Simulation summary

1. hafnium zirconium carbide HfZrC₂ (space group R-3m, no. 166), -2.4% biaxial strain in the (0001) plane: PBE DOS within ~0.2 eV of EF 0.141 states/eV per atom
2. TaWTe4 (space group P-6m2): LDA DOS within ~0.2 eV of EF 0.530 states/eV per atom